Formula  Space group  Theory  Result
PtPd3  Cmmm, no. 65  DFT-HSE06  calculated electronic band gap 0.0 eV
BiGa3B4O12  R32, no. 155  DFT-r2SCAN  shear modulus 71.6 GPa; Young's modulus 191 GPa; Poisson's ratio ν 0.33; density ρ 5.55 g cm⁻³; hydrostatic bulk modulus 182 GPa; universal anisotropy factor AU 0.56
AlB2-type HfB2  P6/mmm, no. 191  DFT-r2SCAN  absolute value of eQV_zz/h at the boron nucleus 0.061 MHz; highest pure quadrupole resonance frequency of boron 0.031 MHz
Al5IrCa  P4/mmm, no. 123  DFT-r2SCAN  average volume per atom 18 A^3/atom